First-principles data

Task: estimate the DFT-r2SCAN result for Sr2MgGa3 (Fmmm).
Answer: ε2 at 3 eV excluding the intraband (Drude) term 12 and ε2 at 5 eV excluding the intraband (Drude) term 4.0

Q: What does r2SCAN+U+rVV10 give for TlNpVBr6 (P-31c)?
A: The energy above the convex hull is 76 meV per atom, the volumetric mass density is 5.21 g/cm^3 and the ΔHf (incl. SOC) is -1.375 eV/atom.